First-principles data

crystal; case; theory; remark; result
interstitial O atom in the vicinity of the a-HfO₂/a-In₃GaZn₂O₈ interface; 5.9 Å into the amorphous HfO2 from interface 1, bonded to 2 Hf + 1 O at charge +2, bonded to 3 Hf at charge -2; r²SCAN; "one site in one model; includes a wider rearrangement of the stack; the defect moves or rebonds away from this site; not converged with the cell's size; its depth differs with its charge; the same calculation in HSE06 missed its lab check"; effective correlation energy U (charge -1) -0.41 eV
surface dissociation step SiF₂I* + * → SiF₂* + I* on Si/Ti-terminated Ti₅Si₃(0001); -; harmonic transition-state theory on RPBE//rev-vdW-DF2; "the program warned about an electronic state; the barrier may be far too high, as the top wasn't joined to the reactant; no saddle, as the path falls straight to the products"; "log10 of the forward rate constant in s⁻¹ (200 °C) 5.0; log10 of the forward rate constant in s⁻¹ (300 °C) 6.3; log10 of the forward rate constant in s⁻¹ (400 °C) 7.1; log10 of the backward rate constant in s⁻¹ (300 °C, per site at unit coverages) -2.7"
reaction Ti(CH3)2Cp2(g) + 4 SiH2I2(g) → TiSi(s) + SiI4(g) + 6 C2H4(g) + 2 SiI2(g); -; ωB97M(2) with measured sublimation enthalpies and rev-vdW-DF2's formation energy of the solid; the same calculation in ωB97M-V missed its lab check; reaction enthalpy at 298 K 3.94 eV
reaction Al(CH3)2(Cp)* → Al(CH3)2* + (Cp)* on Al-terminated NiAl(100); -; harmonic transition-state theory on optB88-vdW//rev-vdW-DF2; "the same calculation in rev-vdW-DF2 missed its lab check on barriers; an adsorbate's ring lies on the surface, and has nearly left its metal; no saddle was found on the path"; "log10 of the forward rate constant in s⁻¹ (200 °C) 12.3; log10 of the forward rate constant in s⁻¹ (300 °C) 12.8; log10 of the forward rate constant in s⁻¹ (400 °C) 13.1"
gaseous BMe2(hfac); name: (hexafluoroacetylacetonato)dimethylborane; ωB97X-D3(BJ); -; "B-C distance (center to ligand) 1.594 Å; B-O distance (center to ligand) 1.586 Å; C-B-C angle 120 degrees; C-B-O angle 108 degrees; O-B-O angle 103 degrees"
gaseous MnI(CO)3; name: tricarbonyliodomanganese; binary-encounter-Bethe (BEB) theory on G0W0 levels//ωB97X-D3(BJ); "not checked against measurements; a ground state's spin is unsure"; "electron-impact ionization rate coefficient (Maxwellian electrons, kT = 2 eV) 5.6e-16 m³/s; electron-impact ionization rate coefficient (Maxwellian electrons, kT = 3 eV) 3.9e-15 m³/s; electron-impact ionization rate coefficient (Maxwellian electrons, kT = 5 eV) 2.3e-14 m³/s; electron-impact ionization rate coefficient (Maxwellian electrons, kT = 10 eV) 1.1e-13 m³/s"
reactant complex of the gas-phase addition MoO2Br2 + SiH3N(CH3)2 → MoO(N(CH3)2)(SiH3O)Br2; singlet; r2SCAN-D4//ωB97X-D3(BJ); not checked against measurements; enthalpy at 298 K relative to the separated reactants -49.0 kJ/mol
amorphous HfO2 on amorphous InGa3Zn2O8; "O atom (bonded to 3 Ga at 1.93 to 2.04 Å; 3.7 Å from the defect's centre; 4.0 Å into the amorphous InGa3Zn2O8 from the other interface) at an O vacancy with added 2 H (charge +4; 6.2 Å into the amorphous InGa3Zn2O8 from the interface) in a stack"; r2SCAN ΔSCF on HSE06 geometries; "atoms' shifts narrowly missed their lab check; one small model of the interface; includes a wider rearrangement of the stack; atoms move off their sites; the passivant doesn't stay bonded at the defect"; core-level O 1s binding-energy shift (relative to the mean line inside the amorphous InGa3Zn2O8 without the defect) 0.30 eV
bare GaP(110) slab; "etch step *PH2 + *PH → *P + PH3(g) (PH3 forming from PH2 and a neighbouring PH; once the site has reacted with 3 HBr), 1.25 nm² cell"; HSE06-D3(BJ)//r2SCAN+rVV10; "not checked against measurements; the initial surface may have a lower form; the product's form varies between like surfaces"; "reaction energy (to the separated products) 2.45 eV; reaction energy (to the adsorbed products, before desorption) 1.25 eV"
AlN(10-10), with one F on each top Al and one H on each top N; "Si atom (in ClH2Si; bonded to 2 H and Cl, and to F of the surface) of reacted SiH2Cl2 (split into ClFH2Si (with F from the slab, with no bond to the surface) and Cl (on Al)), coverage 1.08 per nm²"; r2SCAN+rVV10; other products may be lower; "bond length Si-H 1.47 Å; bond length Si-Cl 2.04 Å; bond length Si-F (to the surface) 1.60 Å; height above the adsorbate-free surface's top heavy atom 2.3 Å"
diamond cubic Si; substitutional germanium neighboring substitutional selenium, charge +1, spin 1/2, about C3v symmetry, nucleus: Si with 4 Si at 2.35 to 2.36 Å, 5.78 Å from the atom with the most spin, mean of 3 alike; HSE; probably depends on the cell's size; "net spin on the atom (in its Voronoi cell) 0.007 electrons; net s spin on the atom (in its PAW sphere) 0.002 electrons; net p spin on the atom (in its PAW sphere) 0.002 electrons"
amorphous phase of In-Ga-Zn-O with 2:3:1 cation stoichiometry; O atom (bonded to 2 In and 1 Zn at 1.95 to 2.08 Å), defect-free, quenched sample 7; HSE06 on r2SCAN geometries; "such values missed their lab check; a learned potential made the glass"; quadrupole coupling C_Q of ¹⁷O 5.64 MHz
zinc blende AlN with Ca on 4.17% of the cation sites and Ge on 4.17% of the cation sites; stress-free, one quasi-random Al44Ca2Ge2N48 cell; r2SCAN+rVV10; -; "effective coordination number of N 3.9; mean bond length of N 1.896 Å"
Hf₂Si₂O₅N₂ (amorphous); one H2 molecule, at one cell's bottleneck, in a ring of 1 Hf, 5 Si, 4 N and 2 O atoms, centred 1.98 Å from the nearest atom of the undisturbed glass, closest contact H to O 2.15 Å; r2SCAN+rVV10; a learned potential made the glass; "length of the hop over the barrier 3.7 Å; largest net move of an atom of the glass in the hop over the barrier 0.2 Å; barrier of that single hop from its shallower side (at coarser settings) 0.55 eV; barrier of that single hop from its deeper side (at coarser settings) 0.82 eV"
aqueous scission of the Ge-Ge bond in Ge(OH)-Ge by OH⁻ at the corner of a 10-atom germanium cage terminated with H, a cluster model of Ge (111); 3 further explicit waters, etchant at 1 mol/L, direct path with no adduct; ωB97M-V/SMD//B3LYP-D4; "this method missed its lab check; ωB97M-V's barriers for Ge and SiGe are far above those from measured etch rates"; "Gibbs energy barrier at 25 °C (largest rise from the reactants or any minimum reached first) 93.8 kJ/mol; log10 of the Eyring rate per bond in s⁻¹ (25 °C, 1 mol/L of etchant) -3.6; log10 of the second-order Eyring rate constant per bond in L mol⁻¹ s⁻¹ (25 °C, dilute limit) -3.6"
a-In-Zn-O (cation ratio In:Zn = 1:1); "O atom (bonded to 1 In and 3 Zn; 3.98 Å from the defect) at interstitial H (charge +1; as a hydroxyl; nearest metals Zn at 2.5 Å, Zn at 2.5 Å, In at 2.7 Å, In at 3.0 Å and In at 3.0 Å)"; HSE06 on r2SCAN geometries; "such values missed their lab check; a learned potential made the glass"; quadrupole coupling C_Q of ¹⁷O -2.63 MHz
gaseous AsCl2(SH); name: dichloro(sulfanyl)arsine; G0W0@ωB97X-D3(BJ)//ωB97X-D3(BJ); -; "binding energy of occupied level 1 (counted from the highest, with levels of like energy grouped) 10.1 eV; binding energy of occupied level 2 (counted from the highest, with levels of like energy grouped) 10.6 eV; binding energy of occupied level 3 (counted from the highest, with levels of like energy grouped) 11.6 eV; binding energy of occupied level 4 (counted from the highest, with levels of like energy grouped) 12.1 eV; binding energy of occupied level 5 (counted from the highest, with levels of like energy grouped) 13.0 eV; binding energy of occupied level 6 (counted from the highest, with levels of like energy grouped) 13.8 eV"
amorphous SiO₂ with a monoclinic HfO₂(001) overlayer; "Hf atom (bonded to 7 O at 2.06 to 2.25 Å; 2.7 Å from the defect's centre; 4.1 Å into the monoclinic HfO2 from the interface) at interstitial H (charge +1; 5.6 Å into the monoclinic HfO2 from the interface) in a stack"; HSE; one small model of the interface; intrinsic-atomic-orbital (IAO) charge of Hf (ground state) 1.58 e
the second intermediate in the aqueous cleavage of the Si-Ge bond of Si(OH)2F-GeH3 (a cluster model of SiGe) by HF; "3 further explicit waters, etchant at 1 mol/L, associative path; at this point: with the bond broken and a new group on the center"; B3LYP-D4/C-PCM; -; Si-Ge distance (bond to the leaving group) 4.186 Å
a-In-Ga-O (cation ratio In:Ga = 1:2); "O atom (bonded to 3 Ga; 3.66 Å from the defect) (the lower in shift of 2 such) at interstitial H (charge -1; as a hydroxyl; nearest metals Ga at 2.4 Å, Ga at 2.4 Å, Ga at 2.5 Å, Ga at 2.7 Å and In at 2.9 Å)"; r²SCAN; "not checked against measurements; a learned potential made the glass; metals trap two of the electrons, and in HSE06 such forms are almost never as stable as charge +1; includes a lasting rearrangement of the glass; without the cell's charged background, about 0.2 eV higher per unit of positive charge; with the core hole its sign may differ"; "initial-state O 1s binding-energy shift (relative to its element's mean in the defect-free film) 0.09 eV; initial-state O 1s binding-energy shift (relative to the same atom without the defect) -0.04 eV"
amorphous phase of In-Ga-Zn-O with 5:1:3 cation stoichiometry; random O atom, defect-free; r2SCAN with half a core hole; "such values missed their lab check; a learned potential made the glass"; "centroid of the O K-edge absorption (over 528 to 548 eV, with 1 eV broadening, calibrated to ZnO's measured peak, mean over 48 sites) 538.63 eV; centroid of the O K-edge absorption (over 528 to 548 eV, with 1 eV broadening, calibrated to ZnO's measured peak, lowest of 48 sites) 537.92 eV; centroid of the O K-edge absorption (over 528 to 548 eV, with 1 eV broadening, calibrated to ZnO's measured peak, highest of 48 sites) 539.29 eV; scatter (1σ) of the centroid of the O K-edge absorption (over 48 sites) 0.28 eV; centroid of the O K-edge absorption (over 528 to 548 eV, with 1 eV broadening, calibrated to ZnO's measured peak, mean over the 6 sites where it's bonded to 2 In and 1 Ga) 538.76 eV"
the gas-phase reaction MoCp2 + B(OH)(OSiH3)2 → MoH(OB(OSiH3)2)Cp2; "second reactant: a molecular model of boron's hydroxyl; surface modeled: silica"; ωB97M-V//ωB97X-D3(BJ); -; "Eckart tunneling factor at the highest transition state (100 °C, singlet path) 3.7; Eckart tunneling factor at the highest transition state (200 °C, singlet path) 2.2; Eckart tunneling factor at the highest transition state (300 °C, singlet path) 1.7; Eckart tunneling factor at the highest transition state (400 °C, singlet path) 1.4"
α-cristobalite SiO2(101) with 4.9 F per nm², then modified (O replaced by 2 F: 3.7 per nm²); recoil ejection of SiF3 from the surface, kick along the outward normal to the group SiF3 as a whole, which has 1 Si-O bond to the surface and whose Si lies 1.02 Å below the highest atom, 1.63 nm² cell at 0 K, one trajectory after a recoil of 10.96 eV, the departing fragment being the kicked atoms with any ligands that hung on them, less any that have broken away; r2SCAN molecular dynamics; -; "kinetic energy of the departing fragment along the normal (at 12.14 fs) 8.54 eV; kinetic energy of the departing fragment along the normal (at 23.99 fs) 5.77 eV; kinetic energy of the departing fragment along the normal (at 40.5 fs) 2.69 eV; kinetic energy of the departing fragment along the normal (at 67.09 fs) 0.81 eV; kinetic energy of the departing fragment along the normal (at 105.9 fs) 0.94 eV; kinetic energy of the departing fragment along the normal (at 144.9 fs) 0.49 eV"
wz-ZnO with Ga and compensating vacancies on 8.33% and 4.17% of the cation lattice sites, respectively; stress-free, one quasi-random Zn42Ga4O48 cell, lowest unconstrained path found for polarization reversal in 48 formula units; r²SCAN; not checked against measurements; switching barrier 45.6 meV per formula unit